surface step Ir(CH$_{2}$CHCH$_{2}$)* + O* → Ir(CH$_{2}$CHCH)* + OH* on the (100) face of iridium
functional: harmonic transition-state theory on optB88-vdW//rev-vdW-DF2
remark: the same calculation in rev-vdW-DF2 missed its lab check on barriers
log10(k$_{f}$/s⁻¹) at 200 °C, per site at unit coverages: 4.8
log10(k$_{f}$/s⁻¹) at 300 °C, per site at unit coverages: 6.1
log10(k$_{f}$/s⁻¹) at 400 °C, per site at unit coverages: 7.1
log₁₀(k_−1/s⁻¹), reverse step, per site with θ = 1 for each reacting adsorbate, T = 300 °C: 4.3

HfO$_{4}$Zr (space group Pc), tantalum–vacancy defect pair (TaHf–VO), polar orthorhombic phase, Hf and Zr in alternate (001) planes, charge +1, on the O site with 2 Hf at 2.13 to 2.25 Å and 2 Zr at 2.13 to 2.26 Å, atom: Hf with 6 O at 2.01 to 2.23 Å, 2.3 Å from the defect
functional: PBEsol ΔSCF on r2SCAN geometries
remark: such values missed their lab check, which had only other elements; the frozen core may make Hf's shifts 10 to 20% too large
E$_{B}$(Hf 4f) − E$_{B}$(Hf 4f, perfect crystal): -0.30 eV

F⁻-induced Al–N bond scission in the AlN model cluster Al(NH$_{2}$)$_{2}$(NH$_{3}$)-NHAl(NH$_{2}$)$_{2}$(NH$_{3}$) in water, 3 extra explicit H2O, [etchant] = 1 M, incoming ligand coordinates to the metal first
functional: r2SCAN-D4/SMD//B3LYP-D4
remark: this method missed its lab check; includes the metal's uptake of water; the metal may hold too few waters; forms with a further bridge, which can be much lower, were left out
complexation free energy at 25 °C (reactant complex minus separated reactants): -129.3 kJ/mol
G(TS1) − G(separated reactants) for Al–F formation at 25 °C: -65.4 kJ/mol
G(first intermediate) − G(separated reactants) at 25 °C (intermediate with the bond intact and a new non-water group on the metal): -127.9 kJ/mol
ΔG of TS2 vs. separated reactants (H transfer, 25 °C): -100.9 kJ/mol
ΔG(IM2) relative to isolated reactants (bond unbroken, new metal-bound group other than H₂O, T = 25 °C): -111.9 kJ/mol
Gibbs free energy change from the isolated reactants to transition state 3 (aluminum–nitrogen bond scission) at 25 °C: -89.3 kJ/mol

Ru$_{2}$Si (space group Pnma), freestanding [010]-oriented nanowire, 0.61 nm in diameter,, modeled as a periodic Ru$_{6}$Si$_{3}$ cell of 9 atoms
functional: PBEsol on rescaled r2SCAN geometries
remark: this method missed its lab check on elements' work functions
work function Φ: 4.36 eV

AlRh (space group Pm-3m), sulfur interstitial defect (S$_{i}$), most stable position, S coordination: 2 Al + 4 Rh
functional: r2SCAN
S LVM energy (lowest of 3 modes, fixed host): 39 meV
S vibrational energy ħω (middle of three modes, frozen host lattice): 52 meV
highest vibrational mode energy ħω of S (host atoms fixed): 62 meV

Ga-Zn-O in the amorphous phase (Ga:Zn at. ratio 1:5), O atom (bonded to 4 Zn; 3.58 Å from the defect) at an O vacancy holding one H (charge +1; as H on metal; the missing O was bonded to 2 Ga and 1 Zn; nearest metals Ga at 1.9 Å, Ga at 2.0 Å, Zn at 2.6 Å, Zn at 3.0 Å and Zn at 3.4 Å)
functional: HSE06 on r2SCAN geometries
remark: such values missed their lab check; a learned potential made the glass
¹⁷O quadrupolar coupling constant C_Q: -1.59 MHz

one Sn atom replacing one Si atom 5.3 Å under the Si-terminated (021) face of ZrSi$_{2}$, axes c < a < b
functional: rev-vdW-DF2
remark: this method missed its lab check on pure metals; not fully relaxed
substitutional defect formation energy with chemical potentials from solid α-Sn and solid Si: 0.65 eV

SiH$_{3}$SiHSiH$_{3}$ adsorbed on Si-terminated Mo$_{3}$Si(110) precovered with 8.9 Cl per nm², surface cell area 1.35 nm²
functional: optB88-vdW//rev-vdW-DF2
remark: the same calculation in rev-vdW-DF2 missed its lab check on clean surfaces; the layer rearranges into a higher form than its reference, and a lower one may exist
ΔE$_{f}$ [SiH$_{4}$(g)/H$_{2}$(g) reference]: 0.59 eV

monoclinic HfO2 (space group P21/c), Ag on Hf's site, charge -2, spin 1/2, about C1 symmetry, nucleus: Hf with 7 O at 1.97 to 2.25 Å, 3.82 Å from the atom with the most spin
functional: r2SCAN on HSE06 geometries
remark: hardly checked against measurements for such a metal; the isotropic part lacks core polarization
isotropic component of the ¹⁷⁷Hf hyperfine tensor: 5.69 MHz
¹⁷⁷Hf anisotropic hyperfine parameter b (A∥ = a + 2b): 0.96 MHz

molybdenum (110) with 0.5 monolayer of adsorbed oxygen in threefold hollow sites, forming a (2×1) superstructure, one impact of a neutral 50 eV Ar atom, θ = 0° from the surface normal, impact parameter b = 0.72 Å (O, height 1.1 Å) and 0.97 Å (Mo, depth 0.1 Å), T$_{slab}$ = 0 K, depth = 0 at the topmost host atom, negative above
functional: r2SCAN molecular dynamics
remark: one trajectory, not a mean
substrate kinetic energy E$_{k}$ at 0.8 fs: 0.00 eV
substrate kinetic energy E$_{k}$ at 5 fs: 0.00 eV
substrate kinetic energy E$_{k}$ at 9.2 fs: 0.03 eV
substrate kinetic energy E$_{k}$ at 13.6 fs: 1.02 eV
substrate kinetic energy E$_{k}$ at 18.5 fs: 6.22 eV
substrate kinetic energy E$_{k}$ at 26 fs: 12.73 eV

single Cl-for-O substitution in a low-density model of amorphous InGaZnO$_{4}$ at 4.75 g/cm³, at an O site with original bond lengths of 1.95, 2.00 and 2.05 Å (Zn–O) and 2.06 Å (In–O)
functional: HSE06
remark: a learned potential made the glass; not checked against measurements; one site in one model; one of its charges may have a lower form; includes a lasting rearrangement of the glass
(+/-) thermodynamic transition level below the conduction band edge: -0.26 eV

monoclinic (P21/c) HfO2 with Mg on 6.25% of the cation sites and compensating vacancies on 3.12% of the O sites, clamped to the polar phase's (111) plane at -2% biaxial strain, in its own lowest orientation, one quasi-random Hf30Mg2O62 cell
functional: HSE06 on r2SCAN+rVV10 geometries
remark: not checked against measurements; the monoclinic phase is strongly distorted
ΔE relative to the polar Pca2_1 film: -31.4 meV per formula unit

WS2 (space group P63/mmc), 2H polytype, in tension along [10-10], other stresses relaxed
functional: r2SCAN+rVV10
separation of the tungsten–sulfur neighbours most extended by the load at 0% applied tensile strain: 2.406 Å
separation of the tungsten–sulfur neighbours most extended by the load at 1% applied tensile strain: 2.415 Å
separation of the tungsten–sulfur neighbours most extended by the load at 2.5% applied tensile strain: 2.427 Å
separation of the tungsten–sulfur neighbours most extended by the load at 5% applied tensile strain: 2.451 Å
separation of the tungsten–sulfur neighbours most extended by the load at 7.5% applied tensile strain: 2.476 Å
separation of the tungsten–sulfur neighbours most extended by the load at 10% applied tensile strain: 2.504 Å

a rearranged form of hydroxylated hexagonal La2O3(0001), with OH, after adsorbing 5.0 HCl per nm², 1.20 nm² cell
functional: r2SCAN+rVV10
remark: a rebuilt layer, which a real surface needn't reach; from a provisional projection
average ICOHP of the intact La–O back bonds before surface modification (lifted surface La bonded to 1 added Cl): -2.87 eV
average ICOHP of the intact La–O back bonds after modification for a lifted surface La atom bonded to 1 added Cl: -3.20 eV

gas-phase ion-pair formation e⁻ + SbMe2(NEt2) → SbMe2⁻ + NEt2⁺ (rearranged) + e⁻
functional: B2GP-PLYP-D3(BJ)//ωB97X-D3(BJ)
remark: not checked against measurements
thermodynamic threshold energy at 0 K: 6.49 eV

Si-site Ge near the boundary between SiO$_{2}$ and polar-face 4H-SiC, 1.1 Å into the amorphous SiO2 from interface 2, the C face, (000-1), of 4H-SiC against SiO2, at a site bonded to 1 C + 3 O
functional: r2SCAN
remark: one site in one model; shallow levels aren't counted
charge state of lowest formation energy for E$_{F}$ from E$_{v}$ to E$_{c}$ of 4H-SiC: 0.00 e

ferroelectric LiNbO$_{3}$, rhenium substitutional on niobium (ReNb)
functional: DD-RSH-CAM
remark: spin-orbit coupling matters here, and is left out; less sure for a partly filled d or f shell; the carriers may be the host's own; a charge may not be stable
(-/3-) thermodynamic transition level above the valence band edge: 5.41 eV
(-/3-) thermodynamic transition level below the conduction band edge: 0.78 eV
(3-/4-) thermodynamic transition level above the valence band edge: 5.64 eV
(3-/4-) thermodynamic transition level below the conduction band edge: 0.56 eV

α-Al$_{2}$O$_{3}$ (space group R-3c), silicon–zirconium defect pair (SiAl–ZrAl), most stable geometry for each charge state
functional: DD-r2SCAN
remark: not checked against measurements
(0/2-) thermodynamic transition level above the valence band edge: 8.73 eV
shift per unit pressure of the (0/-2) defect level measured from the valence band edge, E$_{T}$ − E$_{V}$: 29 meV/GPa
d(E$_{C}$ − E$_{T}$)/dp, 0/-2 level: 21 meV/GPa

α-cristobalite SiO2(101) with 4.9 single silanols per nm², band of the O-H stretch of weakly hydrogen-bonded OH bonded to Si (3 modes per cell) at the reacting site after the step O-SiMe3* + SiCl4 → O-SiCl3* + SiMe3Cl (earlier: SiMe3(NMe2) binds at O-H and loses NMe2 as HNMe2), 1.6 nm² cell
functional: PBEsol
remark: not checked against measurements; the product may have lower forms
absolute IR intensity A per cell (E-field perpendicular to the surface): 150 km/mol

unpassivated TiN(100) surface, reaction CoCp(CO)2 → Co(C5H5)(CO)* + CO* (dissociative adsorption), 1.16 nm² surface cell
functional: r2SCAN+rVV10
remark: this method missed its lab check on barriers; its electronic state is in doubt
activation energy from the adsorbed state: 0.34 eV
overall energy barrier (largest rise from any state to a later one): 0.34 eV

single Zn adatom on clean TaC(100)
functional: rev-vdW-DF2
remark: the same calculation in r2SCAN+rVV10 missed its lab check on barriers
lowest hopping diffusion barrier: 0.032 eV

cubic In$_{2}$O$_{3}$, nitrogen substitutional on oxygen (NO), spin state with total moment 1 μB for defect charge +2 and 0 μB for defect charge +1
functional: HISS + one-dimensional multiphonon theory with HSE06 coupling
remark: one charge is never the lowest (negative U); other routes probably dominate; such values missed their lab check badly, and real capture can be far faster
direct non-radiative multiphonon capture cross-section for electrons at room temperature, defect initially in charge state +2: 2.6e-16 cm²

amorphous Ga-Zn oxide (Ga:Zn = 5:1), Ga atom (with a share of the trapped electrons; neighbours O at 1.86, 1.97 and 1.98 Å; nearest metal Ga at 2.51 Å; 1.26 Å from the defect) at an O vacancy (charge 0; the missing O was bonded to 3 Ga; nearest metals Ga at 1.3 Å, Ga at 1.4 Å, Ga at 3.0 Å, Ga at 3.2 Å and Ga at 3.5 Å)
functional: r2SCAN
remark: not checked against measurements; a learned potential made the glass; includes a lasting rearrangement of the glass; with the core hole its sign may differ
Ga 1s XPS binding energy shift (initial-state approximation) referenced to the mean of all Ga sites in the defect-free film: 0.19 eV
initial-state chemical shift of the Ga 1s XPS binding energy from the same atom's defect-free value: -0.03 eV

2H-MoSe$_{2}$, lithium interstitial defect (Li$_{i}$), using elemental reference phases for the atomic chemical potentials
functional: rev-vdW-DF2 with HSE06 band edges
remark: a lower state may be missing; not checked against measurements
E$_{form}$ (E$_{F}$ at midgap): -0.77 eV
lowest-formation-energy charge state at midgap: 1 e

Ge(111), with one H on each top Ge atom, band of the bend of GeH bonded to three Ge (8 modes per cell) at the reacting site after the step Ge-H* + MoO2Cl2 → Ge-MoO2Cl* + HCl, 1.2 nm² cell
functional: r2SCAN+rVV10
remark: the product may have lower forms
lower end of the band's harmonic frequency range: 563 1/cm
ω$_{harm}$ (highest mode of the band): 578 1/cm

In-Zn-O in the amorphous phase (In:Zn at. ratio 2:1), Zn atom (bonded to 4 O; 3.89 Å from the defect) at an O vacancy holding one H (charge -1; as H on metal; the missing O was bonded to 3 In; nearest metals In at 1.9 Å, In at 2.0 Å, In at 2.7 Å, Zn at 3.0 Å and Zn at 3.1 Å)
functional: LAK on r2SCAN geometries
remark: such values missed their lab check; a learned potential made the glass; it may ionize in a larger cell; metals trap two of the electrons, and in HSE06 such forms are almost never as stable as charge +1
⁶⁷Zn quadrupole coupling C_Q (eQV_zz/h): -30.1 MHz

Ni$_{2}$Si (space group Pnma), zinc interstitial defect (Zn$_{i}$)
functional: r2SCAN
remark: not checked against measurements; it pushes an atom of Si off its site
solution energy of Zn relative to bulk Zn: 3.81 eV

amorphous InGaZnO$_{4}$ capped with amorphous SiO$_{2}$ (model no. 2), Zn atom (bonded to 4 O at 1.84 to 2.13 Å; 5.4 Å from the defect's centre; 1.7 Å into the amorphous InGaZnO4 from the interface) at an O vacancy with added H (charge +3; 0.3 Å into the amorphous InGaZnO4 from the interface) in a stack
functional: r2SCAN ΔSCF on HSE06 geometries
remark: atoms' shifts narrowly missed their lab check; one small model of the interface; includes a wider rearrangement of the stack; atoms move off their sites; the passivant doesn't stay bonded at the defect
ΔE$_{B}$(Zn 2p) referenced to the average line position inside the a-InGaZnO$_{4}$ layer without the defect: 1.13 eV

rutile O$_{2}$Ti, technetium substitutional on titanium (TcTi), spin state with total moment 3 μB for defect charge 0 and 2 μB for defect charge -1
functional: DD-r2SCAN
remark: depends on the cell's size; from an extrapolated curve; such barriers missed their lab check, and real ones can be far lower
electron capture barrier E$_{b}$ (classical, CCD, initial charge state q = 0): 0.05 eV
Marcus activation energy for electron capture by the defect in charge state 0: 0.05 eV

Cu substituting for Sc at the coincidence interface of Al$_{3}$Sc(111) with Ta-terminated WC-type TaN(0001), 0.87 nm² of interface per solute atom, surface cell ratio 1:4, relative rotation 0°, residual TaN strain -1.6% / -1.6%
functional: r2SCAN
remark: not checked against measurements; an idealized interface, with no sites tried inside the TaN; the host has moments that may be an artifact; the conductor would break within itself first
bulk-to-surface segregation energy (substitutional in Al$_{3}$Sc to the TaN fracture face, negative when the surface is preferred): -0.08 eV

Hf-substituted 2H-MoTe$_{2}$ (P63/mmc, 4.17% of Mo replaced, N_Hf = 5.4×10²⁰ cm⁻³), bulk layered material, dopants in the neutral charge state, periodically repeated, pristine-host r2SCAN+rVV10 cell, C2v (mm2) point symmetry at the dopant site, without SOC
functional: TASK on r2SCAN+rVV10 geometries
remark: not checked against measurements; another form is close in energy, and other methods may prefer it
magnetic moment per dopant atom: 2 μ_B
local magnetic moment of Hf: 0.11 μ_B
local magnetic moment on the neighbors of Hf: -0.17 μ_B

HfN (space group Fm-3m), P at a vacancy trap on the Hf sublattice, P coordinated by 1 N
functional: r2SCAN
remark: not checked against measurements; the small cell strains the interstitial, raising its energy
binding energy E$_{b}$ between the vacancy and the P interstitial (zero-point vibrations omitted, positive if binding is favourable): 2.41 eV
interstitial P–vacancy binding energy including zero-point energy (positive = attractive): 2.44 eV